Calculated properties

ordered AlAs0.25Sb0.75 in P-43m by DFT (PBE) → volume 29 A^3/atom
WGeSiO6 in P2, +3% uniaxial strain along [001] by DFT (PBE) → cell parameter a 4.709 Å, b-axis length 6.412 Å, cell length c 5.500 Å, ρ_calc 4.234 g/cc, mean nearest-neighbor separation 1.707 Å, shortest Si–X distance (X in the first shell) 1.642 Å
Li2AgBr3 in C2/m by DFT (PBE) → formation energy from the elements -1.2 eV per atom
HfZr2NbO8 in P-4m2, under an applied pressure of 4 GPa by DFT (PBE) (remark: doubtful) → density of states within about 0.4 eV of the Fermi energy 0.251 states/eV per atom
ordered Hf0.25Ti0.75Si in Pm by MS2 (remark: doubtful: it includes the strain energy of another functional's geometry) → formation energy from the elements -0.7 eV per atom
BaSr2Cr3O9 in P1 by PBE+U → formation energy from the elements -2.6 eV per atom
4H-SiC, input structure: variant 2 in space group P63mc by DFT (PBE) → total energy with respect to the P3m1 structure -0.32 meV per atom
Na3SbO4 in P-43n by HSE06@PBE → theoretical minimum direct band gap 4.106 eV